Simulation summary

formula	symmetry	case	theory	remark	result
NiAs-type PtSn	P63/mmc	+1.5% biaxial strain in the (0001) plane, other dimensions held	hybrid DFT (HSE06)	-	average DOS within approximately ±0.2 eV of the Fermi level 0.311 states/eV per atom; mean magnitude of the group velocity on the Fermi surface 12.37 10⁵ m/s; energy relative to the unstrained structure 8.783 meV/atom; mean in-plane stress σ∥ (positive = tensile) 4.598 GPa
K3MoO3F3	R3	-	MVS	-	effective mass of electrons 3.43 mₑ
SrCa2Au3	P4/mmm	-	PET-OMAD-S (machine-learned potential)	without LO-TO splitting	highest Γ-point phonon frequency 197 cm^-1
TiSiTaC3	Imm2	-	DFT (LDA)	doubtful: it includes the strain energy of another functional's geometry	formation energy per atom -0.2 eV atom⁻¹
TiMoRuPt	Ama2	-	r2SCAN+SOC	-	mean atomic volume 15 A^3/atom
Y3CuAl5	P-62m	-	DFT (LDA)	-	formation energy per atom -0.5 eV atom⁻¹
InGa3NAs3	Amm2	-	GFN1-xTB (tight binding)	-	mean atomic volume 21 A^3/atom
Cu2CdSiSe2Te2	C2	-	DFT (r2SCAN)	-	average distance from the Cd site to its 4 nearest neighbors 2.755 Å